DFT (LDA) gives the (010) ScZrZn₂ surface [Cmcm] (9.3 Å thick layer) (remark: doubtful: it includes the strain energy of another functional's geometry) a surface formation energy of 1.71 J m⁻².
PET-OMAD-S (machine-learned potential) predicts that the (100) K₄AgCl₅ surface [I4] (14.3 Å thick layer) has a surface formation energy of 0.16 J m⁻².
HSE12s predicts that Cs2Cu2CrTe4 [C2/m] has a mean atomic volume of 30.8 A^3/atom.
vdW-DF3-opt1 predicts that the (110) Hf₂Ru surface [P4/mmm] (6.8 Å thick layer) has a calculated energy gap of 0.00 eV.
r2SCAN+SOC predicts that substitutional Au on the Ag site (site 1 of 3) in Ag₅Cu₄ [R3] (dopant: Au, 20%) has a DOS within ~0.4 eV of EF of 0.274 states/eV per atom.
DFT-PBEsol gives substitutional Mg on the Ti site (next to 1 C) in Ti₃GaC [C2/m] (1 out of 18) a substitutional energy of 1.18 eV.
DFT-r2SCAN predicts that a neutral Co monovacancy in V₂MoCo [Fm3̄m] (supercell size: 32 atoms, reference: pure elements) has a formation energy E_f of 3.25 eV.
DFT-r2SCAN predicts that a neutral Na vacancy in KNaTa2O6 [Amm2] (40-atom cell) has a mean outward NN displacement Δr around the defect of 0.052 Å and a largest displacement magnitude among host-lattice atoms of 0.114 Å.
DFT-PBEsol predicts that SrZn₂ [P6/mmm] has a DOS within ~0.2 eV of EF of 0.723 states/eV per atom and an average Fermi velocity of 5.828 10⁵ m/s.
DFT-HSE06 gives a neutral In monovacancy (site 2 of 3) in Sc₃In₅ [Cmmm] (cell size N_atoms = 32) a DOS within ~0.4 eV of EF of 0.490 states/eV per atom.
PBEsol+DMFT gives a (110) film of Pt3Cu (about 10 Å thick ({100} on the underlying cubic axes), with Ti for the outermost Pt) a largest paramagnetic-state d-shell local moment at long times of 0.664 μ_B, a highest instantaneous on-site magnetic moment of the d electrons of 1.705 μ_B and a quasiparticle mass enhancement of 1.402.
DFT-PBEsol predicts that a neutral Cd monovacancy in K₄CdBi₂ [R3̄m] (supercell size: 28 atoms, reference: pure elements) has a formation energy E_f of 0.92 eV.